Calculations on InBiS4 (#13) with PBEsol+D3(BJ) (remark: doubtful: the gap is so narrow that the bands may be crossed or inverted) yield a calculated band gap of 0.0 eV.
Calculations on CdSbP (P3m1) with sX-LDA yield a calculated band gap of 0.0 eV.